Simulation summary

Task: estimate the PET-OMat-S (machine-learned potential) result for hexagonal HfMgTe2 (P6_3/mmc, No. 194).
Answer: isotropic shear modulus μ (Hill approximation) 33.67 GPa, VRH Young's modulus 86.38 GPa, single-crystal elastic constant C11 106.6 GPa, single-crystal elastic constant C12 44.08 GPa, single-crystal elastic constant C13 49.21 GPa and single-crystal elastic constant C33 98.82 GPa

Task: estimate the rigid-ion Morse (force field) result for tetragonal Sc2Sr2O5 (P4/mmm, No. 123).
Answer: isotropic shear modulus μ (Hill approximation) 48.81 GPa, VRH Young's modulus 128.8 GPa, single-crystal elastic constant C11 219.6 GPa, single-crystal elastic constant C12 158.8 GPa, single-crystal elastic constant C13 50.58 GPa and single-crystal elastic constant C33 164.6 GPa

Task: estimate the PET-OMat-S (machine-learned potential) result for BaNb3O8 (C2/m).
Answer: isotropic shear modulus μ (Hill approximation) 22.45 GPa, VRH Young's modulus 57.90 GPa, ν (Hill average) 0.290, polycrystalline longitudinal sound velocity 4.319 km s⁻¹, polycrystalline transverse sound velocity 2.350 km s⁻¹ and Debye temperature (elastic) 295.0 K

Q: What does MACE-MPA-0 (machine-learned potential) give for Hf2FePb (Cmcm)?
A: The isotropic shear modulus μ (Hill approximation) is 40.85 GPa, the VRH Young's modulus is 107.2 GPa, the ν (Hill average) is 0.312, the polycrystalline longitudinal sound velocity is 3.386 km s⁻¹, the polycrystalline transverse sound velocity is 1.770 km s⁻¹ and the Debye temperature (elastic) is 218.1 K.

Task: estimate the PET-MAD-S 1.6 (machine-learned potential) result for orthorhombic BiSc2Y2Se3 (Cmmm, No. 65).
Answer: isotropic shear modulus μ (Hill approximation) 38.52 GPa, VRH Young's modulus 98.07 GPa, ν (Hill average) 0.273, polycrystalline longitudinal sound velocity 4.463 km s⁻¹, polycrystalline transverse sound velocity 2.493 km s⁻¹ and Debye temperature (elastic) 286.9 K

Q: What does MACE-MPA-0 (machine-learned potential) give for tetragonal FeRb3O4 (I4/mmm, No. 139)?
A: The isotropic shear modulus μ (Hill approximation) is 16.19 GPa, the VRH Young's modulus is 40.60 GPa, the single-crystal elastic constant C11 is 63.07 GPa, the single-crystal elastic constant C12 is 12.02 GPa, the single-crystal elastic constant C13 is 12.88 GPa and the single-crystal elastic constant C33 is 47.54 GPa.

Task: estimate the SevenNet-0 (machine-learned potential) result for tetragonal Co2FeSi (P4/mmm, No. 123) (remark: doubtful: it relaxed to a cell whose proportions differ from the given one's by over 8%).
Answer: isotropic shear modulus μ (Hill approximation) 77.15 GPa, VRH Young's modulus 205.0 GPa, single-crystal elastic constant C11 256.8 GPa, single-crystal elastic constant C12 158.9 GPa, single-crystal elastic constant C13 178.9 GPa and single-crystal elastic constant C33 247.1 GPa

Q: What does PBEsol+D3(BJ) give for orthorhombic indium oxide bromide (InOBr) (Pmmn, No. 59)?
A: The isotropic shear modulus μ (Hill approximation) is 25.46 GPa, the VRH Young's modulus is 65.05 GPa and the ν (Hill average) is 0.278.

Q: What does DFT-r2SCAN give for powellite (calcium molybdenum oxide)?
A: The isotropic shear modulus μ (Hill approximation) is 41.22 GPa, the VRH Young's modulus is 106.5 GPa, the single-crystal elastic constant C11 is 151.8 GPa, the single-crystal elastic constant C12 is 66.35 GPa and the single-crystal elastic constant C13 is 50.00 GPa.
Experiment gives CaMoO4 (I41/a) a shear modulus of 39.9 GPa (powellite, single crystal, 298 K, isotropic average), a Young's modulus of 103 GPa, a C11 of 145 GPa (tetragonal 4/m, single crystal), a C12 of 64.8 GPa (single crystal, 293 K) and a C13 of 44.6 GPa (single crystal).

Q: What does PET-OMat-S (machine-learned potential) give for trigonal NiCuAl4Ru6 (P3m1, No. 156)?
A: The isotropic shear modulus μ (Hill approximation) is 78.99 GPa, the VRH Young's modulus is 207.5 GPa, the single-crystal elastic constant C11 is 320.9 GPa, the single-crystal elastic constant C12 is 120.3 GPa, the single-crystal elastic constant C13 is 116.8 GPa and the single-crystal elastic constant C33 is 320.3 GPa.

Q: What does PET-OMat-S (machine-learned potential) give for cubic ScTiO3 (Pm-3m, No. 221)?
A: The isotropic shear modulus μ (Hill approximation) is 54.14 GPa, the VRH Young's modulus is 148.5 GPa, the single-crystal elastic constant C11 is 351.5 GPa, the single-crystal elastic constant C12 is 112.3 GPa, the single-crystal elastic constant C44 is 29.78 GPa and the ν (Hill average) is 0.371.

Q: What does PET-OMat-S+D3(BJ) (machine-learned potential) give for trigonal Al3Ga5Se7S (P3m1, No. 156)?
A: The isotropic shear modulus μ (Hill approximation) is 19.11 GPa, the VRH Young's modulus is 47.48 GPa, the single-crystal elastic constant C11 is 96.06 GPa, the single-crystal elastic constant C12 is 25.09 GPa, the single-crystal elastic constant C13 is 8.43 GPa and the single-crystal elastic constant C33 is 36.73 GPa.

Q: What does SevenNet-l3i5+D3(BJ) (machine-learned potential) give for monoclinic C2H8CdI2N4Se2 (P2_1/c, No. 14)?
A: The isotropic shear modulus μ (Hill approximation) is 4.04 GPa, the VRH Young's modulus is 10.68 GPa, the ν (Hill average) is 0.322, the polycrystalline longitudinal sound velocity is 2.140 km s⁻¹, the polycrystalline transverse sound velocity is 1.096 km s⁻¹ and the Debye temperature (elastic) is 145.3 K.

Task: estimate the PET-OMat-S (machine-learned potential) result for tetragonal CuAgCo5 (I4mm, No. 107).
Answer: isotropic shear modulus μ (Hill approximation) 63.84 GPa, VRH Young's modulus 168.5 GPa, single-crystal elastic constant C11 272.2 GPa, single-crystal elastic constant C12 70.97 GPa, single-crystal elastic constant C13 134.4 GPa and single-crystal elastic constant C33 181.5 GPa

Q: What does DFT-PBEsol give for trigonal La2STeH2 (P-3m1, No. 164)?
A: The isotropic shear modulus μ (Hill approximation) is 51.29 GPa, the VRH Young's modulus is 125.7 GPa, the single-crystal elastic constant C11 is 148.4 GPa, the single-crystal elastic constant C12 is 41.37 GPa and the single-crystal elastic constant C13 is 47.10 GPa.

Task: estimate the MACE-MPA-0 (machine-learned potential) result for Hf3PdNi2 (P4/mmm).
Answer: isotropic shear modulus μ (Hill approximation) 36.26 GPa, VRH Young's modulus 100.1 GPa, single-crystal elastic constant C11 177.1 GPa, single-crystal elastic constant C12 111.9 GPa, single-crystal elastic constant C13 123.4 GPa and single-crystal elastic constant C33 182.6 GPa